r2SCAN with HSE06 band edges run on TeO3 in R-3c, interstitial O finished: FWHM at 300 K of the luminescence from electron capture by a centre of charge +2 = 0.63 eV